Computed values

Cu$_2$RuTa [I4/mmm, no. 139]
functional: N12
density of states within about 0.2 eV of the Fermi level: 0.398 states/eV per atom
mean Fermi velocity: 4.480 10⁵ m/s

Y5ScN6 [C2/m]
functional: r2SCAN+rVV10
formation energy: -2.06 eV per atom